Computed values

monoclinic ordered LiGa0.5Al0.5O2 (C2/m), (010) surface plane, 7.2 Å thick film by PBE → calculated E_g^dir 2.566 eV
FeB-type YPt by r2SCAN+rVV10 → density of states within about 0.2 eV of the Fermi energy 0.550 states/eV per atom
hexagonal Mn2P (manganese phosphide) (P-62m), (10-10) surface plane, 20.8 Å thick film by r2SCAN → density of states within about 0.2 eV of the Fermi energy 0.661 states/eV per atom, spin polarization ratio near the Fermi energy -50.16 %, maximum local spin moment 3.184 μ_B
ZnSiN2 (R3m), (11-20) surface, 9.2 Å film by PBEsol → E_vac − E_VBM 5.46 eV
TiSiC2 (R3m), Zr substituting for Ti, under -1% of biaxial strain in the (0001) plane (on the ordered crystal's own axes), 1 in 16 by r2SCAN+rVV10 → calculated maximum gap around the Fermi energy 1.452 eV, calculated energy separation between the highest filled and lowest empty states 1.452 eV
tetragonal ordered Hf0.5Ti0.5N (P4/mmm), Sc(Ti), 1 in every 8 substituted by PBEsol → a 3.102 Å, c-axis lattice parameter 4.377 Å, avg. dopant–NN distance (6 neighbors) 2.221 Å, volumetric strain based on volume per atom 0.818 %
L12 Fe3Pt (Pm-3m) by PBEsol → density of states within about 0.4 eV of the Fermi energy 1.239 states/eV per atom, spin polarization ratio near the Fermi energy -29.04 %, maximum local spin moment 2.604 μ_B; vs experiment: ordered moment 2.7 μB (ordered fcc, for Fe)
gamma-ZnCl2 by HSE06@PBE → calculated E_g^dir 5.242 eV